DFT results

DFT (r2SCAN) predicts that Gd11Al20SbO48 (F222) (gap: HSE06, wavelength: 589, thickness: 500) has a calculated Kane energy at the minimum direct band gap of 0.04 eV.